{"compound": "WZn₂Ga", "space_group": "P4/mmm", "method": "HSE12s+SOC", "softest optical mode frequency at q = 0 (negative if unstable) [cm⁻¹]": 138.1}
{"compound": "AgHTe", "space_group": "P21/m", "system": "on the lattice of NaHTe", "method": "DFT-PBEsol", "theoretical lowest direct band-gap energy E_dir [eV]": 0.426}
{"compound": "Na₂ScPS₄", "space_group": "P2/m", "method": "r2SCAN+D3(BJ)-ATM", "softest optical mode frequency at q = 0 (negative if unstable) [cm⁻¹]": -217.6, "relative permittivity εr (electronic contribution, averaged over directions)": 8.259, "mean long-wavelength refractive index": 2.874}
{"compound": "IrPtAl₂", "space_group": "P4/mmm", "method": "optPBE-vdW", "elastic constant C13 [GPa]": 160.4, "elastic constant C33 [GPa]": 274.8, "elastic constant C44 [GPa]": 86.40, "Hill-averaged Poisson ratio": 0.312, "aggregate compressional wave velocity VP [km/s]": 5.011, "transverse wave speed cT in a polycrystalline solid [km/s]": 2.621}
{"compound": "Mg₃Hf₂Ru", "space_group": "P4/mmm", "method": "DFT (r2SCAN)", "electronic density of states near the Fermi level (within about 0.2 eV) [states/eV per atom]": 0.841, "isotropically averaged Drude plasma energy [eV]": 3.861, "Drude ħω_p (ab-plane component) [eV]": 4.331, "c-axis Drude plasma frequency [eV]": 2.682, "orientation-averaged ρλ product [10⁻¹⁶ Ω m²]": 12.09, "resistivity–mean free path product in the basal plane [10⁻¹⁶ Ω m²]": 9.807}
{"compound": "MnCuZn6", "space_group": "P4/mmm", "system": "-2% biaxial strain in the (001) plane", "method": "mTASK", "magnetic moment per atom [μ_B/atom]": 0.48}
{"compound": "Ca₁₀CuAg", "space_group": "I4/mmm", "system": "-2.4% isotropic strain within the (110) plane", "method": "r2SCAN+rVV10", "electronic density of states near the Fermi level (within about 0.4 eV) [states/eV per atom]": 0.943, "elastic strain energy [meV per atom]": 5.929, "⟨σ∥⟩ (tension positive) [GPa]": -1.170}
{"compound": "CsNa₂P", "space_group": "R3m", "method": "DFT (LDA)", "volume [Å³ per atom]": 32.0}